Computed values

At the CCSD(T)//ωB97X-D3(BJ) level, the addition reaction OsO₄ + SiH₄ → OsO₃(SiH₃)(OH) in the gas phase (remark: not checked against measurements; a species has a lower, rearranged form) shows a molar reaction enthalpy ΔrH at T = 298 K of 21.3 kJ/mol.

According to optB88-vdW//PBE0-D3(BJ), the gas-phase reaction CH3CH(CH3)NCHCHNC(CH2)CH3 → CH3C(CH2)NCHCHNC(CH3)CH3 + H (remark: not checked against measurements) has an enthalpy change for the reaction at 298 K of 295.6 kJ/mol.

At the r²SCAN-D4//PBE0-D3(BJ) level, the gas-phase reaction Al(CH3CH(CH2)CH3)2(N(CH3)2) → Al(CH3CH(CH2)CH3)2 + N(CH3)2 (remark: not checked against measurements) shows an enthalpy change for the reaction at 298 K of 368.4 kJ/mol.

At the CCSD(T)//ωB97X-D3(BJ) level, the addition reaction MoO₂I₂ + H₂O → MoO(OH)₂I₂ in the gas phase (remark: not checked against measurements) shows a molar reaction enthalpy ΔrH at T = 298 K of 19.7 kJ/mol.